## Hf4NiAl (space group I422), point defect Ge_{Al}, sublattice concentration 1/4
SG4 results
energy of substitution: -1.5 eV

## ScCd3InO6 (space group R3m), point defect Zn_{In}, sublattice concentration 1/4
HISS results
remark: doubtful: this method may have relaxed the cell to another structure than the given one
calculated width of the largest electronic gap close to EF: 2.055 eV
largest single-site spin moment (m_max): 0.315 Bohr magnetons

## BaSrCa2Sb2O (space group I4mm)
LDA results
hole conductivity effective mass (directional harmonic mean): 0.196 m_0

## ZnIn4Ga5 (space group P1), point defect Tl_{Ga} (site 2 of 5), sublattice concentration 1/15
HISS results
electronic density of states near the Fermi level (within about 0.4 eV): 0.329 states/eV per atom